When Ba2Cu2ZrS5 (space group C2/m, no. 12) is calculated with DFT-r2SCAN, the mean Bader charge (Ba) is 1.48 e, the mean Bader charge (Cu) is 0.48 e, the mean Bader charge (Zr) is 2.15 e and the mean Bader charge (S) is -1.21 e.

We ran r2SCAN+rVV10 on NaMgSbCl6 (space group P-31c, no. 163) and found that its computed least direct gap is 3.79 eV and its computed band gap with spin-orbit coupling is 3.54 eV.

When Pd2InSn (space group Pmmn, no. 59) is calculated with DFT-r2SCAN, the width of hyperbolic range is 0.33 eV and the mean interband ε2 from 800 to 2500 nm is 25.

When Hg3Te2S (space group Cmc21, no. 36) is calculated with r2SCAN+rVV10, the states at the Fermi level is 0.004 per eV per atom.